Formula	Case	Functional	Remark	Result
InGaZnO4 in the amorphous state	Ga atom (bonded to 4 O; 2.85 Å from the defect) at an O vacancy holding one H (charge +1; as H on metal; the missing O was bonded to 2 In and 1 Zn; nearest metals In at 2.1 Å, In at 2.1 Å, Zn at 2.3 Å, Ga at 2.9 Å and Zn at 3.1 Å)	DFT-r2SCAN	such values missed their lab check; a learned potential made the glass; the structure isn't a minimum in HSE06	quadrupole coupling C_Q of ⁷¹Ga -12.9 MHz; field-gradient asymmetry η 0.66
Ga2O3 in the amorphous state	Ga atom (bonded to 5 O; 2.49 Å from the defect) at interstitial H (charge +1; as a hydroxyl; nearest metals Ga at 2.4 Å, Ga at 2.5 Å, Ga at 2.6 Å, Ga at 2.7 Å and Ga at 3.2 Å)	HSE06 on r²SCAN geometries	such values missed their lab check; a learned potential made the glass; the sign means little, as η is near 1	quadrupole coupling C_Q of ⁷¹Ga -16.8 MHz
amorphous In-Ga-Zn-O (In:Ga:Zn = 1:3:6)	Ga atom (with a share of the trapped electrons; neighbours O at 1.89, 1.92 and 1.97 Å; nearest metal Ga at 2.41 Å; 1.69 Å from the defect) at an O vacancy holding one H (charge -1; as H on metal; the missing O was bonded to 1 In, 2 Ga and 1 Zn; nearest metals Ga at 1.7 Å, Ga at 1.7 Å, Zn at 1.9 Å, In at 2.6 Å and Ga at 3.2 Å)	HSE06 on r²SCAN geometries	such values missed their lab check; a learned potential made the glass; metals trap two of the electrons, and in HSE06 such forms are almost never as stable as charge +1	quadrupole coupling C_Q of ⁷¹Ga -21.8 MHz; field-gradient asymmetry η 0.24